Computed values

Q: What does mBEEF give for Pt2HfScSr (I-4m2, No. 119)?
A: The density of states within about 0.2 eV of the Fermi level is 0.837 states/eV per atom.

Task: estimate the PBEsol result for Ta at the Y position in perovskite YLaO3 (on 1 of 8 sublattice sites).
Answer: net spin moment of the cell 2 μB and largest spin moment on one atom 0.627 μB

Q: What does r2SCAN give for the (010) face of WSi3C4 (Cm, No. 8) (6.2 Å slab)?
A: The ionization potential is 4.6 eV.

Task: estimate the r2SCAN result for P at the S position in CuAg2SbS4 (I-42m, No. 121) (on 1 of 16 sublattice sites).
Answer: substitution energy 1.1 eV

Q: What does r2SCAN give for a neutral vacant Zn site in GaZnPd2Sr (I-4m2, No. 119) (25-site supercell) (remark: doubtful: the cell's symmetry or starting geometry may have kept it from a lower structure)?
A: The mean outward shift of the defect site's first shell of neighbours is -0.591 Å and the largest shift of a host atom is 0.604 Å.

Task: estimate the N12 result for Bi2AuCa (I4/mmm, No. 139) (remark: doubtful: it includes the strain energy of another functional's geometry).
Answer: formation energy -0.5 eV per atom

Task: estimate the MS0 result for Li9Cs6S2Br13 (P1, No. 1) (distant dopant pair) (remark: doubtful: it includes the strain energy of another functional's geometry).
Answer: interaction energy of the pair (negative for attraction) 0.129 eV

Q: What does MS1 give for Te substituting for S (site 1 of 3) in orpiment (As2S3) (P21/c) (1 in 24) (remark: doubtful: it includes the strain energy of another functional's geometry)?
A: The substitution energy is 0.3 eV.

Q: What does LDA give for the (010) surface of GaAlBAs3 (Cm) (9.4 Å film)?
A: The ionization potential is 5.3 eV.

Q: What does PBEsol give for AuAl11Mn (Cm, No. 8)?
A: The density of states within about 0.4 eV of the Fermi level is 0.437 states/eV per atom.

Q: What does vdW-DF2 give for the (010) face of Bi2Sr2O2Te3 (C2/m, No. 12) (4.2 Å slab)?
A: The ionization potential is 5.1 eV.

Task: estimate the r2SCAN result for SnSr2O4 (Cmce, No. 64).
Answer: lattice constant a 5.717 Å, lattice constant b 12.54 Å and lattice constant c 5.807 Å

Q: What does r2SCAN give for PtSrBa (P3m1, No. 156)?
A: The volume is 43 Å³ per atom.

Q: What does PET-MAD-S 1.6 (machine-learned potential) give for Y12SiGeTe6Se4 (C2/m, No. 12)?
A: The shear modulus (Hill average) is 31.50 GPa, the Young's modulus (Hill average) is 80.62 GPa, the highest zone-centre vibration of the computed cell is 328.7 cm⁻¹, the energy of mixing from Y6SiTe3Se2 and Y6GeTe3Se2 in the C2/m structure is -0.439 meV/atom, the Poisson's ratio (Hill average) is 0.280 and the longitudinal speed of sound in a polycrystal is 4.222 km/s.

Q: What does LDA give for Y3GeTe2 (C2/m, No. 12)?
A: The density of states within about 0.4 eV of the Fermi level is 0.335 states/eV per atom.

Q: What does PBEsol give for the (100) face of RuSrGe3 (I4mm, No. 107) (11.1 Å slab)?
A: The density of states within about 0.2 eV of the Fermi level is 0.600 states/eV per atom.

Task: estimate the r²SCAN+rVV10 result for a neutral vacant F site (site 2 of 3) in Sn2BaF5I (Pmma, No. 51) (36-site supercell).
Answer: calculated widest gap near the Fermi level 1.333 eV and calculated gap between filled and empty levels 0.772 eV

Q: What does r²SCAN+SOC give for Nb substituting for Ta in HfZrTa2Ge2 (I4mm) (1 in 10)?
A: The density of states within about 0.4 eV of the Fermi level is 0.454 states/eV per atom.

Task: estimate the HSE06 result for the (11-20) surface of Ti2CuAl4 (R3m) (7.0 Å film).
Answer: work function 3.8 eV

Q: What does rVV10 give for Zn at the Cd position (site 2 of 7) in Cd7MgS4Se4 (P1, No. 1) (on 1 of 14 sublattice sites) (remark: doubtful: it includes the strain energy of another functional's geometry)?
A: The substitution energy is -0.2 eV.

Q: What does r2SCAN give for a neutral vacant Au site (next to 1 In and 8 Mg) in InAu2Mg3 (Pmc2_1, No. 26) (24-site supercell) (remark: doubtful)?
A: The density of states within about 0.4 eV of the Fermi level is 0.292 states/eV per atom.

Q: What does PET-MAD-S 1.6 (machine-learned potential) give for BaSrRhGe (R3m) (remark: without LO-TO splitting)?
A: The highest zone-center phonon frequency is 201 cm⁻¹.

Q: What does r2SCAN give for the (100) face of Pb3S2Se (Immm, No. 71) (4.2 Å slab)?
A: The ionization potential is 5.0 eV.

Task: estimate the HSE06 result for the (101) face of ordered NbW0.8Mo0.2 (P4/mmm, No. 123) (12.6 Å slab).
Answer: density of states within about 0.2 eV of the Fermi level 0.587 states/eV per atom